Task: estimate the r2SCAN meta-GGA result for BSb$_{3}$N [#150] (wavelength: 633, thickness: 10).
Answer: mean absorption of a small sphere in water from 400 to 700 nm 13.5 μm² per μm³, mean absorption of a small sphere in water from 700 to 1350 nm 3.1 μm² per μm³ and mean ε2 of the transitions between bands from 800 to 2500 nm 73.0

Q: What does HSE06 hybrid DFT give for Ag2HgSiTe2Se2 [C2]?
A: The calculated least direct gap is 1.01 eV and the calculated band gap with spin-orbit coupling is 0.86 eV.

Task: estimate the HSE06 hybrid DFT result for YTaRu$_{4}$SnGe [#123].
Answer: calculated band gap 0.38 eV

Q: What does r2SCAN with the gap of HSE06, with independent particles give for half-Heusler ZrRhSb?
A: The film's extinction coefficient k at 365 nm is 3.32 and the film's refractive index n at 365 nm is 4.14.

Task: estimate the r2SCAN meta-GGA result for Sr4CdSi7 [C2].
Answer: formation energy -0.40 eV per atom

Task: estimate the r2SCAN meta-GGA result for TiW$_{2}$Re [#216].
Answer: shear modulus 122 GPa and Young's modulus 320 GPa

Q: What does r2SCAN+rVV10 give for Cs$_{4}$HgCdSn$_{2}$ [#12]?
A: The density is 5.02 g/cm³, the energy above competing phases is 1 meV/atom and the cohesive energy is 1.85 eV/atom.

Task: estimate the r2SCAN meta-GGA result for a Mo$_{2}$MnB$_{2}$(211) slab [#127].
Answer: work function 4.39 eV

Task: estimate the r2SCAN meta-GGA result for NaTaO$_{2}$ [#187].
Answer: net magnetic moment 0.00 μB per atom

Task: estimate the r2SCAN with independent particles and HSE06's gap result for PtGaIrSiS$_{2}$ [#4] (gap: HSE06, wavelength: 230, thickness: 500).
Answer: spread of the onset of absorption between polarisations 0.13 eV, absorption coefficient at 230 nm 134.67 per μm, limiting solar efficiency of a film 500 nm thick 27.1 % and electronic permittivity by independent particles 13.46

Q: What does r2SCAN meta-GGA give for a LiAlSi(001) slab [#65]?
A: The work function is 4.30 eV.

Task: estimate the Boltzmann equation in PET-MAD, on a structure that the potential relaxed and DFT didn't result for Pb$_{2}$SnO$_{6}$ [#136] (temperature: 300, grain: 50).
Answer: mean lattice thermal conductivity in grains of 50 nm at 300 K by the Boltzmann equation in a learned potential 6.97 W/(m K)

Task: estimate the AMSET without the carriers' screening of phonons (r2SCAN's bands fitted to HSE06's, with spin-orbit coupling) result for sulvanite-type Cu3VTe4 [P-43m] (temperature: 300, bands: hse06, carriers: electrons, doping: 19).
Answer: Seebeck coefficient with 10¹⁹ electrons per cm³ at 300 K by AMSET -429 μV/K, peak power factor with electrons at 300 K by AMSET 34.7 μW/(cm K²), peak power factor with electrons at 300 K by AMSET along the best axis 34.7 μW/(cm K²), ratio of the best axis's peak power factor with electrons at 300 K by AMSET to the worst axis's at that doping 1.0 and peak figure of merit with electrons at 300 K for an assumed lattice 0.71

Task: estimate the r2SCAN meta-GGA result for a Ti$_{2}$WRe$_{5}$(11$\bar{2}$0) slab [#166].
Answer: work function 4.88 eV

Task: estimate the AMSET without the carriers' screening of phonons (r2SCAN's bands fitted to HSE06's, with spin-orbit coupling) result for SbAsTe$_{3}$ [#160] (temperature: 600, bands: hse06, carriers: holes, doping: 19).
Answer: rate at which polar phonons scatter holes in the pure crystal at 600 K 42.0 per ps and Seebeck coefficient with 10¹⁹ holes per cm³ at 600 K by AMSET 221 μV/K

Task: estimate the r2SCAN meta-GGA result for MgCd2P2 [P-3m1].
Answer: calculated least direct gap 1.03 eV

Task: estimate the Boltzmann equation in r2SCAN+rVV10, with Be's mass set to 130 result for BeGa$_{2}$GeP$_{4}$ [#121] (temperature: 300, mass of: Be, mass: 130.0).
Answer: share of the lattice thermal conductivity that is tunnelling between modes at 300 K by the Boltzmann equation in r2SCAN, with one element's mass changed 0.21 %, share of the heat-carrying phonons' scattering that is by four-phonon collisions at 300 K by the Boltzmann equation in r2SCAN, with one element's mass changed 7.3 %, free path beyond which half of the heat is carried at 300 K by the Boltzmann equation in r2SCAN, with one element's mass changed 354.9 nm, lattice thermal conductivity along a at 300 K by the Boltzmann equation in r2SCAN, with one element's mass changed 40.60 W/(m K), lattice thermal conductivity along b at 300 K by the Boltzmann equation in r2SCAN, with one element's mass changed 40.60 W/(m K) and lattice thermal conductivity along c at 300 K by the Boltzmann equation in r2SCAN, with one element's mass changed 39.44 W/(m K)

Task: estimate the HSE06 hybrid DFT result for Ag2CrF6 [P321].
Answer: calculated least direct gap 0.13 eV

Task: estimate the r2SCAN meta-GGA result for Ba$_{2}$PbTiO$_{6}$ [#194].
Answer: formation energy -2.64 eV per atom

Q: What does r2SCAN meta-GGA give for Ge$_{2}$TeSe [#166]?
A: The volume is 24.4 Å³ per atom.

Q: What does HSE06 hybrid DFT give for Ba$_{2}$LaAgHf$_{4}$O$_{12}$ [#6]?
A: The calculated band gap is 5.09 eV.

Q: What does a calculation of effective masses (r2SCAN on HSE06's structure, without spin-orbit coupling) give for NaGa$_{3}$(SeO$_{4}$)$_{2}$F$_{6}$ [#166]?
A: The holes' distance to the next band at their edge is 0.15 eV.

Q: What does r2SCAN+rVV10 give for CsCdAs [#194]?
A: The net magnetic moment is 0.00 μB per atom.

Q: What does r2SCAN+U give for PtVO$_{4}$ [#12]?
A: The volume is 13.2 Å³ per atom.